orthorhombic lithium platinum rhodium oxide (LiPtRhO₄) (#74), N_O defect by the study of a defect (r2SCAN, against HSE06's band edges) => defect formation energy at mid-gap under the most favorable growth conditions 2.70 eV
LiY2AsO6 (P21/c), neutral O vacancy, O-rich by r2SCAN meta-GGA => defect formation energy 4.58 eV